DFT results

With r2SCAN meta-GGA, we obtain for CoRhPt2 [No. 99] an absorption cross section per particle volume (C_abs/V) for a small sphere immersed in water, 400 to 700 nm of 12 μm²/μm³ and an absorption cross section per particle volume (C_abs/V) for a small sphere immersed in water, 700 to 1350 nm of 2.3 μm²/μm³.
With r2SCAN meta-GGA, we obtain for Rh8SnSb2 [No. 71] a nearest-neighbour Rh–Sb distance of 2.66 angstrom, a minimum Rh–Rh interatomic distance of 2.70 angstrom and a nearest-neighbour Rh–Sn distance of 2.70 angstrom.